[r²SCAN+SOC] ScAs3S6 (P21/m), electrons (remark: The undoped crystal's own electrons and holes change the coefficient by 10 μV/K or more up to 10¹⁸ per cm³ at 900 K, and the second set's often at heavier doping and lower temperature too. Those values hang on the gap, and on giving electrons and holes the same relaxation time. r2SCAN usually makes a gap too narrow. HSE06 gives these bands a gap of 1.25 eV): maximum power factor divided by relaxation time at 300 K = 8.5 ×10¹⁰ W/(m K² s), maximum power factor divided by relaxation time at 600 K = 17 ×10¹⁰ W/(m K² s), maximum power factor divided by relaxation time at 900 K = 25 ×10¹⁰ W/(m K² s)
[r2SCAN] Mg3MoN4 (Pmn21): bandgap temperature coefficient dE_g/dT at 300 K = -0.59 meV/K, zero-point renormalization of the band gap = -437 meV, band-gap renormalisation ΔE_g at T = 300 K = -534 meV, ΔE_g (0 K → 300 K) = -97 meV, Tr(ε_∞)/3 = 4.90
[r2SCAN] Nd₃Si₂S₈I (C2/c, No. 15), at 600 K: κ_lat (a axis) = 0.56 W/mK, lattice thermal conductivity along the b axis = 0.58 W/mK, c-axis phonon thermal conductivity k_ph = 0.66 W/mK
[r2SCAN] LaPt₂Zn₂ (I4/mmm, No. 139): resistivity ρ at 300 K = 20.0 μΩ-cm